Simulation summary

## FeMnSb in Pnma, #62
r²SCAN results
nearest neighbours (Fe–Fe): 2.46 Å
nearest neighbours (Mn–Fe): 2.61 Å
nearest neighbours (Fe–Sb): 2.65 Å

## SnVCl6 in P-31c
r2SCAN+U+rVV10 results
nearest neighbours (Sn–Cl): 2.47 Å
nearest neighbours (V–Cl): 2.47 Å

## ZnLa6Ge in I4/mmm, #139
r²SCAN results
nearest neighbours (La–Ge): 3.24 Å
nearest neighbours (La–Zn): 3.24 Å
nearest neighbours (La–La): 3.25 Å

## CH3NH3C4H5O6 in P1
r2SCAN+rVV10 results
nearest neighbours (H–O): 0.98 Å
nearest neighbours (H–N): 1.02 Å
nearest neighbours (C–H): 1.09 Å
nearest neighbours (C–O): 1.23 Å

## Tl2CeBiS4 in P2/m
r2SCAN+rVV10 results
nearest neighbours (Bi–S): 2.84 Å
nearest neighbours (Ce–S): 2.85 Å
nearest neighbours (Tl–S): 3.21 Å

## Ti2HfB6 in P6/mmm, #191
r²SCAN results
nearest neighbours (B–B): 1.73 Å
nearest neighbours (Ti–B): 2.42 Å
nearest neighbours (Hf–B): 2.44 Å

## CaNiC2O6 in R-3, #148
r2SCAN+U results
nearest neighbours (C–O): 1.29 Å
nearest neighbours (Ni–O): 2.07 Å
nearest neighbours (Ca–O): 2.36 Å

## Cu2Sr2TeSF2 in P4mm, #99
r²SCAN results
nearest neighbours (Cu–S): 2.41 Å
nearest neighbours (Sr–F): 2.47 Å
nearest neighbours (Cu–Te): 2.67 Å

## InCoRbCl6 in C2, #5
r2SCAN+U+rVV10 results
nearest neighbours (Co–Cl): 2.45 Å
nearest neighbours (In–Cl): 2.52 Å
nearest neighbours (Rb–Cl): 3.23 Å

## AlTi4C2S in P-6m2, #187
r²SCAN results
nearest neighbours (Ti–C): 2.12 Å
nearest neighbours (Ti–S): 2.49 Å
nearest neighbours (Ti–Al): 2.89 Å

## Au9MnMg2 in P4/mmm, #123
r²SCAN results
nearest neighbours (Au–Au): 2.89 Å
nearest neighbours (Mn–Au): 2.89 Å
nearest neighbours (Mg–Au): 2.90 Å

## Ca2In3Ga in P3m1
r²SCAN results
nearest neighbours (In–Ga): 2.87 Å
nearest neighbours (In–In): 2.88 Å
nearest neighbours (Ca–Ga): 3.11 Å
nearest neighbours (Ca–In): 3.18 Å